First-principles data

Calculations on the (11-20) surface of AgInSSe [R3m] (3.8 Å film) with PET-MAD-S 1.6 (machine-learned potential) yield a surface energy of 0.21 J/m².
Calculations on the (110) surface plane of Ta [Im-3m, No. 229] (14.1 Å thick film) with PBEsol (remark: doubtful: it includes the strain energy of another functional's geometry) yield a surface energy of 2.59 J/m². In experiments on Ta (bcc, Im-3m), the mean surface energy is 2.9 J/m² (best value, extrapolated to 0 K).
Calculations on the (10-10) surface plane of CrMn3Te4 [P-3m1, No. 164] (10.7 Å thick film) with SevenNet-0 (machine-learned potential) (remark: not the ground state) yield a surface energy of 0.35 J/m².
Calculations on the (100) surface plane of WMoSi4 [C2/m, No. 12] (15.6 Å thick film) with PBE (remark: doubtful: it includes the strain energy of another functional's geometry) yield a surface energy of 2.48 J/m².
Calculations on the (100) surface of NiSi [Pmmn] (4.4 Å film) with r2SCAN yield a surface energy of 1.61 J/m².
Calculations on the (001) surface plane of AgCuSn [I4/mmm, No. 139] (19.2 Å thick film) with r2SCAN yield a surface energy of 0.52 J/m².
With PBEsol, we obtain for the (010) surface plane of Zn2SSe [Cm, No. 8] (5.8 Å thick film) a surface energy of 0.44 J/m².
With AM05, we obtain for the (11-20) surface plane of Cd4S3Se [P3m1, No. 156] (8.5 Å thick film) (remark: doubtful: it includes the strain energy of another functional's geometry) a surface energy of 0.31 J/m².
Calculations on the (111) surface of Rh [Fm-3m] (10.9 Å film) with PET-MAD-S 1.6 (machine-learned potential) yield a surface energy of 2.27 J/m².
With LDA, we obtain for the (110) surface plane of IrPtAl2 [P4/mmm, No. 123] (8.2 Å thick film) (remark: doubtful: it includes the strain energy of another functional's geometry) a surface energy of 2.23 J/m².
With PBEsol, we obtain for the (100) surface plane of FeCoNi [I4mm, No. 107] (6.1 Å thick film) a surface energy of 2.79 J/m².
With PBE, we obtain for the (100) surface plane of ZrCuSiAs [P4/nmm, No. 129] (5.5 Å thick film) (remark: doubtful: it includes the strain energy of another functional's geometry) a surface energy of 1.65 J/m².
Calculations on the (100) surface of LiFeAs [P4/nmm] (5.7 Å film) with revPBE (remark: doubtful: it includes the strain energy of another functional's geometry) yield a surface energy of 1.02 J/m².
With PET-OMat-S (machine-learned potential), we obtain for the (100) surface plane of Al3In [I4/mmm, No. 139] (8.4 Å thick film) a surface energy of 0.56 J/m².
With PET-MAD-S 1.6 (machine-learned potential), we obtain for the (11-20) surface plane of Ba2PtAuAs2 [P-6m2, No. 187] (8.8 Å thick film) a surface energy of 0.69 J/m².
With PET-MAD-S 1.6 (machine-learned potential), we obtain for the (11-20) surface plane of HfTiN2 [P-6m2, No. 187] (4.5 Å thick film) a surface energy of 2.87 J/m².